Simulation summary

[ωB97M-V/SMD//B3LYP-D4] aqueous cleavage of the Si-O bond of Si(CH3)2(CH2OC(O)(C(CH3)(=CH2)))-OCH2CH3 by acid hydrolysis with H3O⁺, associative attack at 1 molar etchant, with 3 more water molecules included explicitly (remark: this method missed its lab check): effective activation Gibbs energy at 25 °C (maximum rise above the lowest preceding minimum, reactants included) = 64.2 kJ mol⁻¹, log10 of the Eyring rate constant per bond (s⁻¹) at 25 °C and 1 M etchant = 1.5, decimal logarithm of the second-order Eyring rate coefficient per bond in dm³ mol⁻¹ s⁻¹ at 25 °C and infinite dilution = 1.5
[LC-ωPBE-D3(BJ)/SMD//B3LYP-D4] aqueous cleavage of the Si-N bond of Si(OSi(OH)3)(OH)2-NHSiH3 (a cluster model of nitride with silica on it) by H3PO4, associative attack at 1 molar etchant, with 3 more water molecules included explicitly (remark: this method missed its lab check; ωB97M-V's Si-N barriers are far below those from measured etch rates): effective activation Gibbs energy at 25 °C (maximum rise above the lowest preceding minimum, reactants included) = 28.6 kJ mol⁻¹, log10 of the Eyring rate constant per bond (s⁻¹) at 25 °C and 1 M etchant = 7.8
[r²SCAN-D4/SMD//B3LYP-D4] aqueous cleavage of the Si-O bond of Si(OSi(OH)3)F2-OSi(OH)3 (a cluster model of SiO2) by water, neat H₂O, 3 added explicit H₂O, associative route other than the lowest-lying one located (remark: this method missed its lab check): effective activation Gibbs energy at 25 °C (maximum rise above the lowest preceding minimum, reactants included) = 39.9 kJ mol⁻¹
[ωB97M-V/C-PCM//B3LYP-D4] aqueous cleavage of the Sn-O bond of Sn(CH3)(OH)2-OSn(OH)2CH3 (a cluster model of a tin-oxo resist) by H2PO4⁻, explicit solvation by 3 further H2O, 1 mol dm⁻³ etchant, mechanism in which the metal first coordinates the new ligand (remark: this method missed its lab check; the metal has fewer neighbors than in many solids, so may react far more easily than its film; the metal may hold too few waters; ωB97M-V's barriers on metals are below measured ones; forms with a further bridge, which can be much lower, were left out): effective activation Gibbs energy at 25 °C (maximum rise above the lowest preceding minimum, reactants included) = 41.6 kJ mol⁻¹, log10 of the Eyring rate constant per bond (s⁻¹) at 25 °C and 1 M etchant = 5.5
[r²SCAN-D4/SMD//B3LYP-D4] aqueous cleavage of the Si-N bond of Si(OH)2-NH in the ring Si(OH)2NH(SiH2NH)3 (a cluster model of silicon nitride) by water, associative route in pure H₂O, 3 explicit waters in addition to the reactants (remark: this method missed its lab check; a lower path may exist; ωB97M-V's Si-N barriers are far below those from measured etch rates): effective activation Gibbs energy at 25 °C (maximum rise above the lowest preceding minimum, reactants included) = 69.2 kJ mol⁻¹, log10 of the Eyring rate constant per bond (s⁻¹) in pure water at 25 °C = 0.7
[r²SCAN-D4/SMD//B3LYP-D4] F⁻-induced Si–C bond scission in the SiCN model cluster Si(NH₂)₃-CH₂SiH₃ in water, associative attack at 1 molar etchant, with 3 more water molecules included explicitly (remark: this method missed its lab check): effective activation Gibbs energy at 25 °C (maximum rise above the lowest preceding minimum, reactants included) = 136.8 kJ mol⁻¹, log10 of the Eyring rate constant per bond (s⁻¹) at 25 °C and 1 M etchant = -11.2
[r²SCAN-D4/SMD//B3LYP-D4] Si-F acid hydrolysis of SiH(SiH₃)₂-F with H₃O⁺ (halogen-etched Si cluster model, aqueous), associative attack at 1 molar etchant, with 3 more water molecules included explicitly (remark: this method missed its lab check; probably too high, as the hydronium must stay beside the bond): effective activation Gibbs energy at 25 °C (maximum rise above the lowest preceding minimum, reactants included) = 84.8 kJ mol⁻¹, log10 of the Eyring rate constant per bond (s⁻¹) at 25 °C and 1 M etchant = -2.1
[ωB97M-V/C-PCM//B3LYP-D4] wet-etch step in which HF and H₃O⁺ in water jointly break the Al-N bond of the AlN cluster model Al(OH)₂(H₂O)-NHAl(OH)₂(H₂O), 3 additional explicit water molecules, 1 M preassociated etchant, incoming ligand binds to the metal first (remark: this method missed its lab check; the metal has fewer neighbors than in many solids, so may react far more easily than its film; the metal may hold too few waters; ωB97M-V's barriers on metals are below measured ones; forms with a further bridge, which can be much lower, were left out): effective activation Gibbs energy at 25 °C (maximum rise above the lowest preceding minimum, reactants included) = 78.3 kJ mol⁻¹, log10 of the reaction rate per bond in 1/s from the Eyring equation at 25 °C with the preassociated etchant complex at 1 M = -0.9
[r²SCAN-D4/SMD//B3LYP-D4] Si nitride Si-N bond cleavage by HF + H₃O⁺ (Si(NH₂)₂(OH)-NHSiH₃ cluster, water as solvent), 1 M pre-complexed etchant, +3 explicit H2O, associative route (remark: this method missed its lab check; probably overstates the barrier, as another protonated group would leave first; ωB97M-V's Si-N barriers are far below those from measured etch rates): effective activation Gibbs energy at 25 °C (maximum rise above the lowest preceding minimum, reactants included) = 31.8 kJ mol⁻¹, log10 of the reaction rate per bond in 1/s from the Eyring equation at 25 °C with the preassociated etchant complex at 1 M = 7.2
[ωB97M-V/SMD//B3LYP-D4] the aqueous cleavage of the Sn-O bond of Sn(OH)3-OSn(OH)3 (a cluster model of SnO2) by NH2OH (by its O), 3 further explicit waters, etchant at 1 mol/L, a path on which the metal first binds the new group (remark: this method missed its lab check; the metal has fewer neighbors than in many solids, so may react far more easily than its film; the metal may hold too few waters; ωB97M-V's barriers on metals are below measured ones; forms with a further bridge, which can be much lower, were left out): effective activation Gibbs energy at 25 °C (maximum rise above the lowest preceding minimum, reactants included) = 53.0 kJ mol⁻¹, log10 of the Eyring rate constant per bond (s⁻¹) at 25 °C and 1 M etchant = 3.5
[LC-ωPBE-D3(BJ)/SMD//B3LYP-D4] Si(GeH₃)₂(SiH₃)-H + OH⁻ (aqueous Si-H cleavage, SiGe cluster model), 3 extra explicit H2O, [etchant] = 1 M, associative alternative to the lowest pathway found (remark: this method missed its lab check): effective activation Gibbs energy at 25 °C (maximum rise above the lowest preceding minimum, reactants included) = 91.8 kJ mol⁻¹
[PBE0-D3(BJ)/SMD//B3LYP-D4] Si–N bond cleavage by aqueous OH⁻ in the silicon nitride cluster model Si(NH₂)₃-NHSiH₃, 3 extra explicit H2O, [etchant] = 1 M, associative alternative to the lowest pathway found (remark: this method missed its lab check; ωB97M-V's Si-N barriers are far below those from measured etch rates): effective activation Gibbs energy at 25 °C (maximum rise above the lowest preceding minimum, reactants included) = 68.3 kJ mol⁻¹
[ωB97M-V/C-PCM//B3LYP-D4] breaking of the Si-O bond in a cluster model of SiO₂, SiF₃-OSi(OH)F₂, on reaction with OH⁻ in the aqueous phase, 3 extra explicit H2O, [etchant] = 1 M, associative alternative to the lowest pathway found (remark: this method missed its lab check; rough, as a constrained structure stands in for a saddle): effective activation Gibbs energy at 25 °C (maximum rise above the lowest preceding minimum, reactants included) = 65.4 kJ mol⁻¹
[ωB97M-V/C-PCM//B3LYP-D4] silicon nitride wet-etch step in which water, aided by H₃PO₄, cleaves the Si-N bond of the model cluster Si(NH₂)₂(OH)-N(SiH₃)₂ in aqueous solution, associative attack at 1 molar etchant, with 3 more water molecules included explicitly (remark: this method missed its lab check; probably overstates the barrier, as another protonated group would leave first; ωB97M-V's Si-N barriers are far below those from measured etch rates): effective activation Gibbs energy at 25 °C (maximum rise above the lowest preceding minimum, reactants included) = 64.9 kJ mol⁻¹, log10 of the Eyring rate constant per bond (s⁻¹) at 25 °C and 1 M etchant = 1.4
[LC-ωPBE-D3(BJ)/SMD//B3LYP-D4] splitting of the Si–Si linkage of SiH₃-SiH₃ (a cluster representing silicon) by HCl dissolved in water, 3 additional explicit water molecules, 1 M preassociated etchant, direct pathway without adduct formation (remark: this method missed its lab check): effective activation Gibbs energy at 25 °C (maximum rise above the lowest preceding minimum, reactants included) = 140.3 kJ mol⁻¹, log10 of the reaction rate per bond in 1/s from the Eyring equation at 25 °C with the preassociated etchant complex at 1 M = -11.8
[PBE0-D3(BJ)/SMD//B3LYP-D4] aqueous cleavage of the Ge-Cl bond of Ge(OH)3-Cl by H2O2 (keeping its O-O bond), associative attack at 1 molar etchant, with 3 more water molecules included explicitly (remark: this method missed its lab check): effective activation Gibbs energy at 25 °C (maximum rise above the lowest preceding minimum, reactants included) = 44.7 kJ mol⁻¹, log10 of the Eyring rate constant per bond (s⁻¹) at 25 °C and 1 M etchant = 5.0
[ωB97M-V/C-PCM//B3LYP-D4] aqueous Si-N bond rupture in the Si(OSiH₃)₃-NHSiH₃ cluster model of Si oxynitride with HF as the etching species, associative attack at 1 molar etchant, with 3 more water molecules included explicitly (remark: this method missed its lab check; ωB97M-V's Si-N barriers are far below those from measured etch rates): effective activation Gibbs energy at 25 °C (maximum rise above the lowest preceding minimum, reactants included) = 66.1 kJ mol⁻¹, log10 of the Eyring rate constant per bond (s⁻¹) at 25 °C and 1 M etchant = 1.2
[r²SCAN-D4/SMD//B3LYP-D4] breaking of the Si–O bond by an aqueous OH⁻ ion in a Si(NH₂)(OH)₂-OSiH₃ cluster representing silicon oxynitride, associative attack at 1 molar etchant, with 3 more water molecules included explicitly (remark: this method missed its lab check): effective activation Gibbs energy at 25 °C (maximum rise above the lowest preceding minimum, reactants included) = 47.5 kJ mol⁻¹, log10 of the Eyring rate constant per bond (s⁻¹) at 25 °C and 1 M etchant = 4.5
[r²SCAN-D4/SMD//B3LYP-D4] aqueous cleavage of the Si-H bond of Si(SiH3)3-H (a cluster model of silicon) by F⁻ with NH4⁺, 1 M pre-complexed etchant, +3 explicit H2O, associative route (remark: this method missed its lab check): effective activation Gibbs energy at 25 °C (maximum rise above the lowest preceding minimum, reactants included) = 89.3 kJ mol⁻¹, log10 of the reaction rate per bond in 1/s from the Eyring equation at 25 °C with the preassociated etchant complex at 1 M = -2.8
[r²SCAN-D4/SMD//B3LYP-D4] the aqueous cleavage of the Si-N bond of SiF3-NHSiH3 (a cluster model of silicon nitride) by water (helped by H2PO4⁻), 3 further explicit waters, etchant at 1 mol/L, associative path (remark: this method missed its lab check; ωB97M-V's Si-N barriers are far below those from measured etch rates): effective activation Gibbs energy at 25 °C (maximum rise above the lowest preceding minimum, reactants included) = 44.6 kJ mol⁻¹, log10 of the Eyring rate constant per bond (s⁻¹) at 25 °C and 1 M etchant = 5.0
[LC-ωPBE-D3(BJ)/SMD//B3LYP-D4] Ge–Si oxidation by HO₂⁻(aq) in SiGe modeled as the GeH(GeH₃)(SiH₃)-SiH₃ cluster, 3 additional explicit water molecules, 1 M etchant, stepwise oxidation (remark: this method missed its lab check; ωB97M-V's barriers for Ge and SiGe are far above those from measured etch rates): effective activation Gibbs energy at 25 °C (maximum rise above the lowest preceding minimum, reactants included) = 86.6 kJ mol⁻¹, log10 of the Eyring rate constant per bond (s⁻¹) at 25 °C and 1 M etchant = -2.4
[r²SCAN-D4/SMD//B3LYP-D4] wet-etch reaction in which HF in water breaks the Si-Si bond of silicon modeled as a SiH₂(SiH₃)-SiH₃ cluster, 3 extra explicit H2O, [etchant] = 1 M, associative alternative to the lowest pathway found (remark: this method missed its lab check): effective activation Gibbs energy at 25 °C (maximum rise above the lowest preceding minimum, reactants included) = 104.9 kJ mol⁻¹
[LC-ωPBE-D3(BJ)/SMD//B3LYP-D4] the aqueous cleavage of the Y-O bond of Y(OH)2(H2O)-OSi(OH)3 (a cluster model of a silicate of Y) by HCl, 3 further explicit waters, etchant at 1 mol/L, its parts already together, a path on which the metal first binds the new group (remark: this method missed its lab check; the metal has fewer neighbors than in many solids, so may react far more easily than its film; the metal may hold too few waters; ωB97M-V's barriers on metals are below measured ones; forms with a further bridge, which can be much lower, were left out): effective activation Gibbs energy at 25 °C (maximum rise above the lowest preceding minimum, reactants included) = 35.9 kJ mol⁻¹, log10 of the reaction rate per bond in 1/s from the Eyring equation at 25 °C with the preassociated etchant complex at 1 M = 6.5
[LC-ωPBE-D3(BJ)/SMD//B3LYP-D4] Si(SiH₃)F₂-SiH₃ + H2O (F⁻-assisted aqueous Si–Si cleavage, Si cluster model), 3 extra explicit H2O, [etchant] = 1 M, associative alternative to the lowest pathway found (remark: this method missed its lab check): effective activation Gibbs energy at 25 °C (maximum rise above the lowest preceding minimum, reactants included) = 83.3 kJ mol⁻¹